Computed values

Na_Zn at a c-type screw threading dislocation in ZnO [P6₃mc, no. 186] (Burgers vector [0001], line along [0001], lowest core structure found, one defect per 10.4 Å of line) was studied in r²SCAN, where its d_min(Na–X) in bulk, X = any neighboring atom, charge state -1 equals 2.19 Å and its net charge on the sodium atom from Löwdin population analysis, for the bulk defect with total charge -1 equals 0.68 e.